Computed values

We ran LAK on r2SCAN geometries on an O atom (neighbours Ga at 1.92 Å (which has 4 O), In at 2.11 Å (5 O), In at 2.21 Å (4 O); 3.25 Å from the defect) at an O vacancy (charge +1; the missing O was bonded to 3 In and 1 Zn; nearest metals In at 2.0 Å, Zn at 2.1 Å, In at 2.2 Å, In at 2.6 Å and Zn at 3.6 Å) in amorphous In-Ga-Zn oxide (In:Ga:Zn = 2:1:2) (remark: not checked against measurements; a learned potential made the glass; this form is never the stable one in HSE06) and found that its one-third of the trace of the ¹⁷O hyperfine tensor is -34.9 MHz, its principal value of A(¹⁷O) with the smallest magnitude is -27.7 MHz, its intermediate-magnitude ¹⁷O A-tensor principal component is -27.8 MHz and its largest-magnitude principal component of the oxygen-17 hyperfine interaction is -49.3 MHz.
When an O atom (neighbours Ga at 1.85 Å (which has 4 O), Ga at 1.88 Å (4 O), Ga at 1.92 Å (4 O); 3.63 Å from the defect) at an O vacancy holding one H (charge 0; as H on metal; the missing O was bonded to 3 Ga; nearest metals Ga at 1.7 Å, Ga at 1.9 Å, Ga at 2.1 Å, Ga at 2.8 Å and Ga at 3.1 Å) in a-Ga2O3 is calculated with LAK on r2SCAN geometries (remark: not checked against measurements; a learned potential made the glass; this form is never the stable one in HSE06), the one-third of the trace of the ¹⁷O hyperfine tensor is -117 MHz, the principal value of A(¹⁷O) with the smallest magnitude is -106 MHz, the intermediate-magnitude ¹⁷O A-tensor principal component is -106 MHz and the largest-magnitude principal component of the oxygen-17 hyperfine interaction is -138 MHz.
When an O atom (neighbours Ga at 1.77 Å (which has 3 O), Ga at 1.86 Å (4 O); 2.76 Å from the defect) at an O vacancy (charge +1; the missing O was bonded to 2 Ga and 1 Zn; nearest metals Ga at 1.9 Å, Zn at 2.0 Å, Ga at 2.2 Å, Ga at 3.7 Å and Zn at 3.9 Å) in amorphous indium gallium zinc oxide with an atomic ratio of In:Ga:Zn = 1:3:2 is calculated with LAK on r2SCAN geometries (remark: not checked against measurements; a learned potential made the glass; this form is never the stable one in HSE06), the one-third of the trace of the ¹⁷O hyperfine tensor is -35.1 MHz, the principal value of A(¹⁷O) with the smallest magnitude is -24.6 MHz, the intermediate-magnitude ¹⁷O A-tensor principal component is -25.3 MHz and the largest-magnitude principal component of the oxygen-17 hyperfine interaction is -55.3 MHz.
We ran LAK on r2SCAN geometries on an O atom (neighbours Ga at 1.80 Å (which has 3 O), Ga at 1.80 Å (4 O); 2.93 Å from the defect) at an O vacancy (charge +1; the missing O was bonded to 3 Ga; nearest metals Ga at 1.8 Å, Ga at 1.8 Å, Ga at 2.4 Å, Ga at 3.3 Å and Zn at 3.4 Å) in amorphous indium gallium zinc oxide with an atomic ratio of In:Ga:Zn = 1:2:1 (remark: not checked against measurements; a learned potential made the glass; this form is never the stable one in HSE06) and found that its one-third of the trace of the ¹⁷O hyperfine tensor is -53.2 MHz, its principal value of A(¹⁷O) with the smallest magnitude is -33.4 MHz, its intermediate-magnitude ¹⁷O A-tensor principal component is -34.5 MHz and its largest-magnitude principal component of the oxygen-17 hyperfine interaction is -91.7 MHz.